compound, space group, functional, result
lanthanum ruthenium zinc germanide La2Ru4ZnGe3, "P-4m2, tetragonal", HSEsol, N(E) within ~0.2 eV of E_F 0.291 states/eV per atom
Sn4BN3, "Pm-3m, cubic", hybrid DFT (HSE06), N(E) within ~0.2 eV of E_F 0.172 states/eV per atom; G_VRH 96.15 GPa; modulus of elasticity (Hill average) 240.3 GPa; single-crystal elastic constant C11 266.0 GPa; single-crystal elastic constant C12 107.0 GPa; single-crystal elastic constant C44 109.2 GPa